Computed values

Calculations on the point defect F_O in Na2PdO2 in Immm, No. 71 with r2SCAN with HSE06 band edges yield a number of unpaired spins in charge state +1 of 0.00, a number of unpaired spins in charge state 0 of 1 and a number of unpaired spins in charge state -1 of 0.00.
Calculations on the (100) face of BaFe2(P2O7)F2 in Pmmn, No. 59 (a half layer of Fe termination above 2 O) with r2SCAN+U yield a local moment on the iron atoms nearest the surface of 3.35 Bohr magnetons.
With r2SCAN+rVV10, we obtain for a random alloy of B0.875Ga0.125N in P63/mmc (remark: The cell didn't keep the structure that is given, since its atoms moved up to 1.2 Å from their sites, so its values are those of a distorted form) an average B–N bond length of 1.46 Å and an average Ga–N bond length of 1.82 Å.
With r2SCAN+rVV10, we obtain for the (401) face of Ge2AsS2 in C2/m, No. 12 (S termination above Ge, S, As, Ge, S and Ge) an outward relaxation of surface S atoms relative to the slab center of -0.13 Å.
With r2SCAN+rVV10 with HSE06 band edges, we obtain for the point defect F_Se in W7MoSe16 in P-6m2, No. 187 (6n position, fractional coordinates 0.5, 0.5, 0.37, growth limit with the lowest E_form for this defect) a formation energy (charge +1, Fermi level at VBM) of 1.15 eV, a formation energy (charge 0, Fermi level at VBM) of 1.75 eV and a formation energy (charge -1, Fermi level at VBM) of 3.16 eV.
Calculations on Mg migration by the vacancy mechanism in Mg2Mo3O8 in P63mc (charge: 2, path: the easiest) with r2SCAN+U on a learned potential's paths yield an E_mig of 1.23 eV.
Calculations on the point defect V_Si in Ag2CdSiSe4 in I-42m, No. 121 (under the most favorable growth conditions for the defect) with r2SCAN+rVV10 with HSE06 band edges (remark: further charges may be stable) yield a formation energy (charge -4, Fermi level at VBM) of 7.55 eV.
Calculations on the point defect V_N in GaAl7N8 in Cm, No. 8 (Wyckoff site 4b, x = 0.15, y = 0.25, z = 0.17) with DD-RSH-CAM yield a FWHM at room temperature of the luminescence from hole capture by a centre of charge 0 of 0.63 eV.
With r2SCAN with HSE06 band edges, we obtain for the point defect N_O in Sr3ZnPdO6 in R-3c, No. 167 (under the most favorable growth conditions for the defect) a defect formation enthalpy with the Fermi energy at midgap of 4.20 eV.
Calculations on TlInP2S6 in P-1, No. 2 with r2SCAN+rVV10 yield a minimum phosphorus–sulfur bond distance d_min of 1.97 Å, a minimum indium–sulfur bond distance d_min of 2.58 Å and a minimum thallium–sulfur bond distance d_min of 3.14 Å.
With DFT-r2SCAN, we obtain for the (10-1) face of Sr2RhSbO6 in P21/c, No. 14 (2 O termination above O) an outward relaxation of surface O atoms relative to the slab center of -0.16 Å.
Calculations on the W_Hf-Zr_Hf associate in monoclinic hafnium oxide in P21/c, No. 14 with DFT-HSE06 (remark: some electrons of W_Hf–Zr_Hf(-3) may be the host's own) yield a (-/3-) charge transition level above the VBM of 5.30 eV and a (-/3-) charge transition level below the CBM of 0.38 eV.